Relaxed structures from a DFT study of Ga on As's site near the interface of pseudomorphic Al0.25Ga0.75As on GaAs(001)

They can include metastable forms and reference structures, such as a clean host or a free molecule. Learned potentials proposed many of the starting structures, and made any amorphous part.

A periodic cell (Al12As95Ga85), relaxed in HSE06:
192
Lattice="11.3359 0 0 0 11.3359 0 0 0 34.0223" pbc="T T T"
As 1.413 1.414 0.695
As 7.081 1.413 0.694
As 4.255 4.255 0.695
As 9.922 4.255 0.694
As 1.413 7.081 0.694
As 7.081 7.082 0.695
As 4.254 9.923 0.694
As 9.922 9.922 0.695
Ga 2.834 0 2.113
Ga 8.501 0 2.112
Ga -0.001 2.834 2.113
Ga 5.669 2.834 2.112
Ga 2.834 5.669 2.112
Ga 8.502 5.668 2.113
Ga 0 8.501 2.112
Ga 5.667 8.502 2.113
As 4.252 1.417 3.525
As 9.918 1.417 3.525
As 1.417 4.253 3.525
As 7.085 4.251 3.526
As 4.25 7.086 3.526
As 9.92 7.084 3.526
As 1.416 9.918 3.525
As 7.084 9.92 3.526
Ga 5.668 0.001 4.943
Ga 2.835 2.836 4.939
Ga 8.502 2.833 4.943
Ga 0.001 5.668 4.943
Ga 5.667 5.668 4.94
Ga 2.833 8.502 4.943
Ga 8.502 8.502 4.94
Ga 11.334 11.334 4.938
As 1.417 1.417 6.346
As 7.085 1.417 6.358
As 9.921 4.249 6.355
As 4.251 4.252 6.355
As 1.417 7.085 6.358
As 7.085 7.085 6.351
As 4.249 9.921 6.355
As 9.918 9.919 6.355
Ga 2.829 0.005 7.767
Ga 0.005 2.829 7.767
Ga 5.667 2.836 7.773
Ga 2.835 5.668 7.773
Ga 8.502 5.668 7.766
Ga 5.668 8.502 7.766
Ga 11.334 8.503 7.773
Ga 8.502 11.335 7.773
As 4.243 1.421 9.182
As 9.926 1.413 9.182
As 1.421 4.243 9.182
As 7.088 4.254 9.183
As 4.254 7.088 9.183
As 9.916 7.082 9.183
As 1.413 9.927 9.182
As 7.082 9.916 9.183
Ga 5.658 0 10.591
Ga 2.836 2.836 10.613
Ga 8.512 2.835 10.591
Ga -0.001 5.658 10.591
Ga 5.672 5.673 10.6
Ga 2.835 8.512 10.591
Ga 8.497 8.498 10.6
Ga 11.334 11.334 10.612
As 1.417 1.417 12.026
As 7.085 1.417 11.986
As 9.922 4.248 12.017
As 4.261 4.262 12.018
As 1.417 7.085 11.986
As 7.085 7.085 12.028
As 4.248 9.922 12.017
As 9.908 9.909 12.018
Ga 2.834 0 13.447
Ga 0 2.834 13.447
Ga 5.695 2.838 13.415
Ga 2.837 5.696 13.415
Ga 8.508 5.662 13.439
Ga 5.662 8.508 13.439
Ga 11.332 8.474 13.414
Ga 8.474 11.333 13.415
As 4.274 1.446 14.82
As 9.895 1.389 14.819
As 1.446 4.274 14.82
As 1.389 9.895 14.819
As 7.1 4.251 14.866
As 4.25 7.1 14.866
As 9.919 7.072 14.866
As 7.071 9.919 14.866
Ga 5.648 0.029 16.263
Ga 2.847 2.847 16.265
Ga 8.522 2.805 16.266
Ga 0.028 5.648 16.264
Ga 5.68 5.681 16.276
Ga 2.805 8.522 16.266
Ga 8.492 8.492 16.278
Ga 11.325 11.324 16.261
Ga 1.416 1.416 17.525
As 7.083 1.416 17.697
As 10.017 4.155 17.701
As 4.273 4.274 17.671
As 1.415 7.084 17.697
As 7.085 7.085 17.701
As 9.901 9.901 17.671
As 4.154 10.017 17.701
Ga 5.668 2.852 19.094
Ga 8.538 5.635 19.128
Ga 2.852 5.668 19.094
Ga 5.634 8.538 19.128
Ga 11.319 8.504 19.094
Ga 8.504 11.32 19.094
Ga 2.766 0.069 19.307
Ga 0.071 2.765 19.306
As 7.091 4.243 20.541
As 4.242 7.092 20.541
As 9.929 7.081 20.542
As 7.08 9.929 20.542
As 9.884 1.378 20.592
As 4.284 1.463 20.592
As 1.462 4.285 20.592
As 1.376 9.884 20.592
Al 5.681 0 21.983
Ga 8.483 2.835 21.996
Ga 2.858 2.859 22.021
Al -0.001 5.681 21.983
Al 5.675 5.676 21.951
Ga 2.835 8.484 21.996
Ga 8.495 8.496 21.962
Al 11.315 11.316 22.006
As 1.413 1.414 23.389
As 7.078 1.411 23.413
As 4.278 4.279 23.409
As 9.924 4.253 23.388
As 1.41 7.079 23.413
As 7.08 7.081 23.382
As 4.253 9.925 23.387
As 9.903 9.904 23.408
Ga 2.832 0.002 24.812
Ga 0.001 2.833 24.812
Ga 5.67 2.839 24.827
Ga 2.839 5.671 24.827
Ga 8.502 5.669 24.807
Ga 5.668 8.502 24.808
Ga 11.33 8.5 24.826
Ga 8.499 11.331 24.826
As 4.247 1.418 26.232
As 9.921 1.417 26.232
As 1.417 4.248 26.232
As 7.091 4.255 26.235
As 4.254 7.092 26.235
As 9.914 7.08 26.235
As 1.417 9.922 26.232
As 7.079 9.915 26.235
Al 0.001 0.002 27.643
Al 5.664 0.001 27.641
Al 0 5.665 27.641
Al 5.67 5.67 27.642
Ga 2.831 2.832 27.654
Ga 8.506 2.835 27.653
Ga 2.834 8.506 27.653
Ga 8.499 8.499 27.653
As 1.411 1.412 29.063
As 7.08 1.413 29.055
As 4.255 4.256 29.056
As 9.925 4.255 29.061
As 1.412 7.081 29.055
As 7.08 7.08 29.062
As 4.254 9.926 29.061
As 9.923 9.923 29.056
Ga 2.833 0.001 30.48
Ga 8.501 0 30.475
Ga 0 2.834 30.48
Ga 5.668 2.835 30.474
Ga 2.834 5.669 30.474
Ga 8.502 5.667 30.477
Ga -0.001 8.502 30.475
Ga 5.667 8.503 30.477
As 4.251 1.418 31.892
As 9.918 1.416 31.892
As 1.418 4.252 31.892
As 7.085 4.251 31.892
As 4.25 7.085 31.892
As 9.919 7.085 31.892
As 1.416 9.918 31.892
As 7.085 9.92 31.892
Al -0.001 0 33.302
Al 5.668 0.001 33.301
Ga 2.834 2.835 33.311
Ga 8.501 2.834 33.31
Al 0 5.668 33.301
Al 5.668 5.668 33.301
Ga 2.833 8.502 33.31
Ga 8.502 8.502 33.31

A periodic cell (Al12As95Ga85, net moment 2 μB), relaxed in HSE06:
192
Lattice="11.3359 0 0 0 11.3359 0 0 0 34.0223" pbc="T T T"
As 1.414 1.413 0.694
As 7.082 1.413 0.693
As 4.255 4.254 0.693
As 9.923 4.254 0.694
As 1.414 7.081 0.693
As 7.082 7.081 0.694
As 4.255 9.922 0.694
As 9.923 9.922 0.693
Ga 2.834 0 2.114
Ga 8.502 0 2.112
Ga 0.001 2.834 2.114
Ga 5.669 2.834 2.112
Ga 2.835 5.668 2.112
Ga 8.503 5.668 2.113
Ga 0.001 8.502 2.112
Ga 5.668 8.502 2.113
As 4.252 1.417 3.529
As 9.919 1.417 3.529
As 1.418 4.252 3.529
As 7.085 4.251 3.529
As 4.252 7.085 3.529
As 9.92 7.085 3.529
As 1.417 9.918 3.529
As 7.085 9.919 3.529
Ga 0 -0.001 4.946
Ga 5.669 0.001 4.946
Ga 2.836 2.835 4.945
Ga 8.502 2.834 4.946
Ga 0.001 5.669 4.946
Ga 5.669 5.668 4.946
Ga 2.835 8.502 4.946
Ga 8.503 8.502 4.946
As 1.418 1.418 6.358
As 7.086 1.417 6.364
As 4.253 4.252 6.364
As 9.92 4.251 6.361
As 1.418 7.085 6.364
As 7.086 7.085 6.361
As 4.252 9.92 6.361
As 9.919 9.919 6.363
Ga 2.834 0.002 7.777
Ga 8.503 0 7.782
Ga 0.003 2.833 7.777
Ga 5.669 2.835 7.782
Ga 2.835 5.669 7.782
Ga 8.503 5.669 7.778
Ga 0.001 8.502 7.782
Ga 5.669 8.502 7.778
As 4.249 1.418 9.195
As 9.924 1.417 9.194
As 1.419 4.248 9.195
As 7.089 4.252 9.197
As 4.253 7.088 9.197
As 9.919 7.083 9.197
As 1.417 9.924 9.194
As 7.083 9.919 9.197
Ga 0.004 0.003 10.617
Ga 5.663 0.001 10.612
Ga 2.833 2.833 10.617
Ga 8.51 2.835 10.611
Ga 0.001 5.663 10.612
Ga 5.67 5.669 10.611
Ga 2.836 8.51 10.611
Ga 8.502 8.502 10.612
As 1.418 1.418 12.039
As 7.088 1.418 12.019
As 9.929 4.243 12.037
As 4.253 4.253 12.027
As 1.418 7.087 12.019
As 7.086 7.085 12.03
As 4.243 9.929 12.037
As 9.92 9.919 12.028
Ga 8.5 0.003 13.44
Ga 5.674 2.833 13.438
Ga 2.833 5.673 13.438
Ga 8.508 5.664 13.441
Ga 0.003 8.5 13.44
Ga 5.665 8.508 13.441
Ga 2.829 0.009 13.472
Ga 0.009 2.829 13.472
As 4.253 1.442 14.87
As 9.921 1.396 14.873
As 1.443 4.253 14.87
As 7.088 4.251 14.857
As 4.252 7.088 14.857
As 9.92 7.084 14.858
As 1.397 9.92 14.873
As 7.085 9.919 14.858
Ga 5.67 0.014 16.265
Ga 8.5 2.821 16.268
Ga 0.014 5.67 16.265
Ga 5.687 5.687 16.269
Ga 2.822 8.499 16.268
Ga 8.485 8.484 16.272
Ga 2.873 2.873 16.352
Ga 11.296 11.295 16.352
Ga 1.42 1.419 17.639
As 7.084 1.415 17.7
As 4.301 4.301 17.703
As 9.912 4.261 17.678
As 1.416 7.083 17.7
As 7.085 7.084 17.697
As 4.261 9.911 17.678
As 9.872 9.871 17.706
Ga 5.677 2.845 19.11
Ga 2.845 5.676 19.11
Ga 8.499 5.671 19.128
Ga 5.672 8.498 19.128
Ga 11.326 8.492 19.113
Ga 8.492 11.325 19.113
Ga 11.289 2.874 19.159
Ga 2.874 11.288 19.159
As 4.26 1.43 20.543
As 9.904 1.405 20.547
As 7.09 4.248 20.547
As 1.431 4.259 20.543
As 4.248 7.09 20.547
As 9.92 7.079 20.548
As 1.406 9.904 20.547
As 7.08 9.919 20.548
Al 0 -0.001 21.955
Al 5.668 0 21.96
Ga 2.833 2.833 21.968
Ga 8.495 2.832 21.976
Al 0.001 5.668 21.96
Al 5.668 5.668 21.954
Ga 2.833 8.494 21.976
Ga 8.501 8.5 21.965
As 1.412 1.411 23.376
As 7.077 1.409 23.386
As 4.256 4.256 23.376
As 9.926 4.251 23.377
As 1.41 7.076 23.386
As 7.08 7.079 23.376
As 4.251 9.926 23.377
As 9.923 9.922 23.376
Ga 2.832 0 24.799
Ga 0.001 2.831 24.799
Ga 5.665 2.835 24.801
Ga 2.836 5.664 24.801
Ga 8.502 5.667 24.796
Ga 5.667 8.502 24.796
Ga 11.333 8.503 24.8
Ga 8.503 11.332 24.8
As 4.248 1.417 26.219
As 9.919 1.416 26.218
As 1.417 4.248 26.219
As 7.086 4.25 26.216
As 4.251 7.085 26.216
As 9.917 7.083 26.217
As 1.416 9.918 26.218
As 7.084 9.916 26.217
Al 5.667 -0.001 27.627
Ga 2.833 2.833 27.641
Ga 8.502 2.833 27.638
Al 0 5.667 27.627
Al 5.668 5.668 27.627
Ga 2.833 8.501 27.638
Ga 8.5 8.5 27.638
Al -0.001 11.335 27.629
As 1.411 1.411 29.049
As 7.08 1.411 29.047
As 4.256 4.255 29.047
As 9.923 4.255 29.047
As 1.412 7.079 29.047
As 7.08 7.079 29.048
As 4.255 9.923 29.047
As 9.922 9.922 29.047
Ga 2.834 -0.001 30.468
Ga 8.501 -0.001 30.467
Ga -0.001 2.833 30.468
Ga 5.668 2.833 30.467
Ga 2.834 5.668 30.467
Ga 8.502 5.667 30.467
Ga 0 8.501 30.467
Ga 5.667 8.502 30.467
As 4.251 1.417 31.885
As 9.918 1.416 31.886
As 1.417 4.25 31.885
As 7.085 4.25 31.886
As 4.251 7.085 31.886
As 9.919 7.084 31.886
As 1.417 9.918 31.886
As 7.085 9.918 31.886
Al 0 0 33.297
Al 5.668 0 33.297
Ga 2.834 2.834 33.305
Ga 8.502 2.834 33.306
Al 0 5.668 33.297
Al 5.668 5.668 33.297
Ga 2.834 8.502 33.306
Ga 8.502 8.502 33.305

A periodic cell (Al12As95Ga85, charge -1, net moment 1 μB), relaxed in HSE06:
192
Lattice="11.3359 0 0 0 11.3359 0 0 0 34.0223" pbc="T T T"
As 1.414 1.413 0.693
As 7.081 1.413 0.693
As 4.255 4.255 0.693
As 9.923 4.254 0.692
As 1.413 7.081 0.693
As 7.082 7.081 0.693
As 4.255 9.922 0.692
As 9.922 9.922 0.693
Ga 2.834 -0.001 2.113
Ga 8.502 0 2.112
Ga 0 2.834 2.113
Ga 5.669 2.833 2.112
Ga 2.834 5.668 2.112
Ga 8.502 5.667 2.113
Ga 0 8.501 2.112
Ga 5.668 8.502 2.113
As 4.253 1.416 3.526
As 9.918 1.416 3.526
As 7.085 4.25 3.526
As 1.417 4.252 3.526
As 4.251 7.085 3.526
As 9.92 7.084 3.526
As 1.417 9.917 3.526
As 7.085 9.919 3.526
Ga 5.668 0 4.947
Ga 2.836 2.835 4.943
Ga 8.502 2.833 4.947
Ga 0.001 5.668 4.947
Ga 5.668 5.667 4.944
Ga 2.834 8.501 4.947
Ga 8.503 8.502 4.944
Ga 11.335 11.334 4.942
As 1.417 1.417 6.349
As 7.085 1.417 6.361
As 9.92 4.25 6.358
As 4.252 4.251 6.357
As 1.417 7.085 6.361
As 7.085 7.085 6.354
As 4.25 9.92 6.358
As 9.919 9.918 6.357
Ga 2.83 0.004 7.775
Ga 0.004 2.83 7.775
Ga 5.667 2.835 7.782
Ga 2.835 5.666 7.782
Ga 8.501 5.669 7.776
Ga -0.001 8.503 7.782
Ga 5.669 8.501 7.776
Ga 8.503 11.335 7.782
As 4.243 1.419 9.188
As 9.927 1.414 9.188
As 1.42 4.243 9.188
As 7.087 4.253 9.189
As 4.254 7.086 9.189
As 9.916 7.083 9.189
As 1.415 9.926 9.188
As 7.084 9.916 9.189
Ga 0.002 0.002 10.624
Ga 2.832 2.832 10.625
Ga 8.51 2.835 10.604
Ga 5.669 5.669 10.614
Ga 11.335 5.659 10.604
Ga 2.836 8.51 10.604
Ga 8.501 8.501 10.615
Ga 5.66 11.334 10.604
As 1.417 1.417 12.039
As 7.085 1.417 11.995
As 9.921 4.249 12.024
As 4.256 4.256 12.027
As 1.417 7.085 11.995
As 7.085 7.085 12.031
As 4.249 9.921 12.024
As 9.915 9.914 12.026
Ga 8.485 0.006 13.432
Ga 5.685 2.828 13.433
Ga 2.828 5.685 13.433
Ga 0.007 8.485 13.432
Ga 11.333 2.837 13.467
Ga 8.506 5.664 13.452
Ga 5.664 8.506 13.452
Ga 2.838 11.332 13.467
As 4.268 1.44 14.842
As 9.901 1.394 14.841
As 1.441 4.268 14.842
As 1.394 9.9 14.842
As 7.09 4.249 14.866
As 4.249 7.089 14.866
As 9.92 7.081 14.866
As 7.082 9.92 14.865
Ga 0.025 0.024 16.296
Ga 5.653 0.012 16.275
Ga 2.809 2.809 16.302
Ga 8.518 2.822 16.278
Ga 0.013 5.653 16.275
Ga 5.673 5.673 16.288
Ga 2.822 8.517 16.278
Ga 8.498 8.497 16.291
Ga 1.415 1.414 17.639
As 7.084 1.416 17.701
As 9.957 4.216 17.712
As 4.262 4.262 17.673
As 1.416 7.084 17.701
As 7.085 7.084 17.7
As 9.911 9.911 17.673
As 4.217 9.957 17.713
Ga 5.659 2.844 19.104
Ga 2.844 5.658 19.104
Ga 8.517 5.655 19.118
Ga 5.655 8.516 19.118
Ga 11.329 8.514 19.104
Ga 8.514 11.328 19.104
Ga 2.783 0.054 19.193
Ga 0.054 2.783 19.193
As 7.087 4.246 20.541
As 4.247 7.086 20.541
As 9.926 7.084 20.541
As 7.085 9.925 20.541
As 4.277 1.429 20.575
As 9.895 1.409 20.574
As 1.43 4.277 20.576
As 1.41 9.895 20.574
Al 5.67 5.67 21.946
Al 5.682 0.003 21.97
Ga 2.848 2.847 21.972
Ga 8.484 2.827 21.977
Al 0.004 5.681 21.97
Ga 2.828 8.484 21.978
Ga 8.502 8.501 21.953
Al 11.326 11.325 21.963
As 1.414 1.413 23.374
As 7.079 1.41 23.409
As 4.265 4.264 23.392
As 9.921 4.254 23.379
As 1.411 7.078 23.409
As 7.082 7.081 23.376
As 4.254 9.921 23.379
As 9.916 9.916 23.39
Ga 2.833 0.001 24.791
Ga 0.002 2.832 24.791
Ga 5.665 2.836 24.809
Ga 2.838 5.664 24.809
Ga 8.502 5.668 24.793
Ga 5.668 8.502 24.793
Ga 11.333 8.505 24.808
Ga 8.506 11.332 24.808
As 4.246 1.416 26.225
As 9.925 1.417 26.225
As 1.416 4.245 26.225
As 7.088 4.254 26.225
As 4.254 7.087 26.225
As 9.916 7.082 26.225
As 1.418 9.924 26.225
As 7.083 9.915 26.225
Al 0.003 0.002 27.633
Al 5.666 -0.001 27.628
Ga 2.831 2.83 27.641
Ga 8.505 2.834 27.637
Al 0 5.666 27.628
Al 5.67 5.669 27.631
Ga 2.835 8.504 27.637
Ga 8.5 8.499 27.639
As 7.081 1.412 29.049
As 4.255 4.255 29.05
As 1.413 7.08 29.049
As 1.412 1.412 29.059
As 9.925 4.255 29.053
As 7.08 7.08 29.055
As 4.255 9.924 29.053
As 9.923 9.923 29.05
Ga 2.835 -0.001 30.47
Ga 8.502 0 30.466
Ga 0 2.834 30.47
Ga 5.668 2.833 30.466
Ga 2.834 5.668 30.466
Ga 8.503 5.667 30.469
Ga 0 8.501 30.466
Ga 5.668 8.502 30.469
As 4.252 1.417 31.888
As 9.918 1.416 31.888
As 7.085 4.25 31.888
As 1.418 4.252 31.888
As 4.251 7.084 31.888
As 9.92 7.085 31.888
As 1.416 9.918 31.888
As 7.085 9.919 31.888
Al 0 -0.001 33.297
Al 5.669 0 33.297
Ga 2.835 2.834 33.305
Ga 8.502 2.833 33.305
Al 0 5.668 33.297
Al 5.668 5.668 33.297
Ga 2.834 8.501 33.305
Ga 8.502 8.502 33.305

A periodic cell (Al12As95Ga85, charge -2), relaxed in HSE06:
192
Lattice="11.3359 0 0 0 11.3359 0 0 0 34.0223" pbc="T T T"
As 1.413 1.414 0.693
As 7.081 1.413 0.693
As 4.254 4.255 0.693
As 9.922 4.255 0.693
As 1.413 7.081 0.693
As 7.081 7.082 0.693
As 4.254 9.922 0.693
As 9.922 9.923 0.693
Ga 2.834 0 2.114
Ga 8.501 0 2.114
Ga -0.001 2.834 2.114
Ga 5.668 2.834 2.114
Ga 2.833 5.668 2.114
Ga 8.502 5.668 2.114
Ga 0 8.502 2.114
Ga 5.668 8.502 2.114
As 4.252 1.417 3.528
As 9.917 1.417 3.528
As 1.416 4.253 3.528
As 7.085 4.25 3.528
As 4.25 7.085 3.528
As 9.919 7.085 3.528
As 1.417 9.918 3.528
As 7.084 9.92 3.528
Ga 11.334 -0.001 4.947
Ga 2.835 2.835 4.948
Ga 5.667 5.667 4.949
Ga 8.502 8.503 4.949
Ga 5.668 0.001 4.952
Ga 8.501 2.834 4.952
Ga 0 5.669 4.952
Ga 2.833 8.502 4.952
As 1.417 1.417 6.352
As 7.085 1.417 6.365
As 4.251 4.251 6.361
As 9.919 4.251 6.362
As 1.417 7.085 6.365
As 7.085 7.085 6.357
As 4.25 9.919 6.362
As 9.919 9.919 6.361
Ga 2.83 0.004 7.783
Ga 8.504 0 7.791
Ga 0.003 2.831 7.783
Ga 5.666 2.835 7.791
Ga 2.834 5.666 7.791
Ga 8.5 5.67 7.785
Ga -0.001 8.504 7.791
Ga 5.67 8.5 7.785
As 4.242 1.418 9.193
As 9.927 1.416 9.194
As 1.418 4.243 9.193
As 7.085 4.254 9.194
As 4.253 7.085 9.194
As 9.916 7.085 9.194
As 1.416 9.928 9.194
As 7.085 9.916 9.194
Ga 0.005 0.005 10.637
Ga 2.829 2.829 10.637
Ga 8.509 2.837 10.617
Ga 5.666 5.667 10.629
Ga 11.333 5.66 10.617
Ga 2.836 8.51 10.617
Ga 8.503 8.504 10.629
Ga 5.66 11.334 10.617
As 7.084 1.418 12
As 4.25 4.251 12.035
As 9.919 4.251 12.032
As 1.417 7.085 12.001
As 7.085 7.085 12.036
As 4.25 9.92 12.032
As 9.919 9.92 12.035
As 1.417 1.417 12.053
Ga 8.492 0.017 13.448
Ga 5.677 2.819 13.45
Ga 2.817 5.677 13.45
Ga 0.015 8.493 13.448
Ga 11.329 2.841 13.489
Ga 8.503 5.667 13.468
Ga 5.666 8.504 13.468
Ga 2.841 11.33 13.488
As 4.265 1.436 14.862
As 9.904 1.399 14.861
As 7.08 4.248 14.868
As 1.436 4.264 14.863
As 4.248 7.08 14.867
As 9.921 7.091 14.867
As 1.399 9.904 14.861
As 7.091 9.922 14.867
Ga 0.058 0.057 16.331
Ga 2.776 2.775 16.339
Ga 8.516 2.838 16.293
Ga 5.665 5.666 16.304
Ga 11.333 5.657 16.289
Ga 2.838 8.515 16.293
Ga 8.504 8.504 16.307
Ga 5.657 11.334 16.289
Ga 1.412 1.413 17.73
As 7.084 1.417 17.706
As 4.25 4.251 17.681
As 9.905 4.27 17.725
As 1.416 7.085 17.706
As 7.083 7.084 17.701
As 4.269 9.907 17.725
As 9.922 9.922 17.68
Ga 2.8 0.04 19.073
Ga 8.525 0.004 19.118
Ga 0.04 2.802 19.073
Ga 5.648 2.834 19.118
Ga 2.833 5.649 19.118
Ga 8.494 5.677 19.113
Ga 0.003 8.525 19.118
Ga 5.676 8.496 19.113
As 7.082 4.249 20.545
As 4.248 7.083 20.544
As 9.924 7.088 20.543
As 7.088 9.925 20.543
As 4.27 1.395 20.561
As 9.907 1.445 20.558
As 1.395 4.271 20.561
As 1.444 9.907 20.558
Al -0.001 0 21.921
Ga 2.837 2.837 21.924
Al 5.664 5.665 21.944
Ga 8.507 8.508 21.948
Al 5.682 0.01 21.962
Ga 8.484 2.818 21.965
Al 0.009 5.683 21.962
Ga 2.818 8.484 21.965
As 1.414 1.414 23.362
As 7.078 1.411 23.412
As 4.251 4.252 23.378
As 9.918 4.255 23.373
As 1.411 7.079 23.412
As 7.082 7.082 23.373
As 4.255 9.918 23.373
As 9.928 9.929 23.377
Ga 2.832 0.002 24.773
Ga 0.002 2.832 24.773
Ga 5.657 2.836 24.796
Ga 2.835 5.657 24.796
Ga 8.502 5.668 24.783
Ga 5.667 8.503 24.783
Ga 11.334 8.512 24.795
Ga 8.512 11.334 24.795
As 4.243 1.414 26.222
As 9.928 1.419 26.222
As 1.414 4.243 26.223
As 7.083 4.254 26.22
As 4.254 7.084 26.22
As 9.916 7.086 26.22
As 1.419 9.928 26.222
As 7.086 9.917 26.22
Al 0.003 0.004 27.627
Al 5.667 -0.001 27.619
Ga 2.829 2.829 27.633
Ga 8.503 2.835 27.624
Al -0.001 5.667 27.619
Al 5.669 5.669 27.624
Ga 2.835 8.504 27.624
Ga 8.499 8.5 27.63
As 7.081 1.413 29.046
As 4.254 4.254 29.048
As 9.923 4.256 29.049
As 1.413 7.081 29.046
As 4.255 9.923 29.049
As 9.923 9.923 29.048
As 1.412 1.412 29.059
As 7.08 7.08 29.053
Ga 8.501 0 30.46
Ga 5.668 2.834 30.46
Ga 11.334 2.836 30.465
Ga 2.833 5.668 30.46
Ga 8.502 5.667 30.463
Ga 0 8.502 30.46
Ga 5.667 8.503 30.463
Ga 2.835 11.334 30.465
As 4.252 1.417 31.887
As 9.917 1.417 31.888
As 1.417 4.253 31.887
As 7.084 4.25 31.887
As 4.25 7.084 31.887
As 9.919 7.085 31.887
As 1.416 9.918 31.888
As 7.085 9.92 31.887
Al 0 0 33.295
Al 5.668 0 33.296
Ga 2.834 2.834 33.303
Ga 8.501 2.834 33.303
Al 0 5.669 33.296
Al 5.668 5.668 33.295
Ga 2.833 8.501 33.303
Ga 8.502 8.502 33.302

A periodic cell (Al12As95Ga85, charge +2), relaxed in HSE06:
192
Lattice="11.3359 0 0 0 11.3359 0 0 0 34.0223" pbc="T T T"
As 1.414 1.413 0.695
As 7.082 1.413 0.694
As 4.255 4.255 0.694
As 9.924 4.254 0.695
As 1.414 7.081 0.694
As 7.082 7.081 0.695
As 4.255 9.923 0.695
As 9.923 9.923 0.694
Ga 2.835 0.001 2.112
Ga 8.503 0 2.111
Ga 0.001 2.834 2.112
Ga 5.669 2.835 2.111
Ga 2.835 5.668 2.111
Ga 8.503 5.668 2.111
Ga 0.001 8.502 2.111
Ga 5.669 8.502 2.111
As 4.252 1.418 3.527
As 9.92 1.417 3.527
As 1.419 4.252 3.527
As 7.086 4.252 3.527
As 4.252 7.085 3.527
As 9.92 7.085 3.527
As 1.417 9.919 3.527
As 7.086 9.92 3.527
Ga 0 0 4.938
Ga 5.669 0.001 4.936
Ga 2.836 2.836 4.937
Ga 8.503 2.834 4.937
Ga 0.002 5.669 4.936
Ga 5.669 5.669 4.938
Ga 2.835 8.502 4.937
Ga 8.503 8.503 4.937
As 1.419 1.418 6.357
As 7.086 1.418 6.358
As 4.253 4.253 6.36
As 9.921 4.252 6.356
As 1.418 7.086 6.358
As 7.086 7.086 6.358
As 4.252 9.92 6.356
As 9.919 9.919 6.359
Ga 2.835 0.001 7.762
Ga 8.502 0.001 7.765
Ga 0.001 2.835 7.762
Ga 5.671 2.835 7.766
Ga 2.835 5.67 7.766
Ga 8.504 5.668 7.763
Ga 0.001 8.501 7.765
Ga 5.668 8.504 7.763
As 4.252 1.419 9.188
As 9.921 1.417 9.187
As 1.419 4.252 9.188
As 7.091 4.252 9.191
As 4.252 7.091 9.191
As 9.92 7.082 9.191
As 1.417 9.921 9.187
As 7.082 9.92 9.191
Ga 0 0 10.591
Ga 5.663 0.001 10.595
Ga 2.836 2.836 10.591
Ga 8.51 2.834 10.593
Ga 0.001 5.663 10.595
Ga 5.673 5.672 10.588
Ga 2.834 8.51 10.593
Ga 8.499 8.499 10.589
As 1.418 1.418 12.018
As 7.088 1.418 12.019
As 9.932 4.24 12.03
As 4.255 4.255 12.014
As 1.418 7.088 12.019
As 7.086 7.086 12.022
As 4.24 9.932 12.031
As 9.918 9.918 12.015
Ga 2.821 0.017 13.441
Ga 0.017 2.821 13.441
Ga 5.676 2.846 13.415
Ga 2.847 5.677 13.415
Ga 8.509 5.662 13.414
Ga 5.662 8.509 13.414
Ga 11.324 8.497 13.417
Ga 8.497 11.324 13.417
As 7.093 4.253 14.847
As 4.254 7.092 14.848
As 9.917 7.079 14.848
As 7.079 9.917 14.848
As 4.248 1.44 14.86
As 9.927 1.397 14.865
As 1.44 4.248 14.86
As 1.397 9.927 14.865
Ga 5.684 0.029 16.241
Ga 8.484 2.805 16.244
Ga 0.029 5.683 16.241
Ga 5.701 5.7 16.241
Ga 2.805 8.484 16.244
Ga 8.471 8.47 16.243
Ga 2.958 2.958 16.324
Ga 11.21 11.209 16.328
Ga 1.419 1.42 17.419
As 9.916 4.254 17.64
As 4.255 9.915 17.64
As 7.083 1.415 17.693
As 4.336 4.336 17.721
As 1.415 7.083 17.693
As 7.085 7.084 17.688
As 9.835 9.835 17.725
Ga 5.703 2.853 19.101
Ga 2.854 5.703 19.101
Ga 8.492 5.678 19.143
Ga 5.679 8.491 19.143
Ga 11.315 8.463 19.104
Ga 8.464 11.314 19.104
Ga 11.129 3.03 19.33
Ga 3.032 11.128 19.33
As 4.262 1.468 20.545
As 1.469 4.261 20.545
As 9.894 1.369 20.55
As 7.095 4.247 20.553
As 4.248 7.095 20.553
As 9.918 7.075 20.555
As 1.369 9.893 20.55
As 7.076 9.918 20.555
Al 0.007 0.006 21.998
Ga 2.826 2.825 22.024
Ga 8.489 2.846 22.006
Al 5.671 5.67 21.968
Al 11.33 5.67 21.978
Ga 2.847 8.488 22.006
Ga 8.498 8.497 21.986
Al 5.671 11.329 21.978
As 1.41 1.409 23.405
As 7.076 1.409 23.389
As 9.933 4.25 23.388
As 4.261 4.26 23.384
As 1.41 7.075 23.389
As 7.079 7.078 23.383
As 4.25 9.932 23.388
As 9.92 9.919 23.382
Ga 5.666 2.838 24.823
Ga 11.333 2.835 24.833
Ga 2.839 5.665 24.823
Ga 8.501 5.669 24.816
Ga 5.67 8.5 24.816
Ga 11.33 8.502 24.82
Ga 2.836 11.332 24.833
Ga 8.502 11.329 24.821
As 4.251 1.418 26.228
As 9.914 1.416 26.227
As 7.088 4.25 26.223
As 1.419 4.25 26.228
As 4.251 7.088 26.223
As 9.917 7.083 26.224
As 1.417 9.913 26.227
As 7.084 9.916 26.224
Al 5.669 -0.001 27.644
Al 0 5.668 27.644
Al 5.669 5.668 27.64
Al 11.334 11.333 27.642
Ga 2.836 2.835 27.661
Ga 8.5 2.833 27.66
Ga 2.834 8.499 27.66
Ga 8.501 8.5 27.658
As 1.411 1.41 29.052
As 7.079 1.411 29.055
As 4.258 4.257 29.054
As 9.924 4.255 29.053
As 1.411 7.078 29.055
As 7.079 7.078 29.053
As 4.256 9.923 29.053
As 9.923 9.922 29.054
Ga 2.834 -0.001 30.479
Ga 8.502 -0.001 30.48
Ga 0 2.833 30.479
Ga 5.668 2.834 30.48
Ga 2.835 5.667 30.48
Ga 8.502 5.667 30.479
Ga 0 8.501 30.48
Ga 5.668 8.501 30.479
As 4.25 1.417 31.889
As 9.919 1.417 31.889
As 1.418 4.25 31.889
As 7.086 4.25 31.89
As 4.251 7.085 31.89
As 9.919 7.084 31.89
As 1.417 9.918 31.889
As 7.085 9.918 31.89
Al 0.001 0 33.301
Al 5.668 0 33.301
Ga 2.834 2.833 33.311
Ga 8.503 2.834 33.311
Al 0.001 5.667 33.301
Al 5.669 5.668 33.301
Ga 2.835 8.502 33.311
Ga 8.502 8.502 33.311
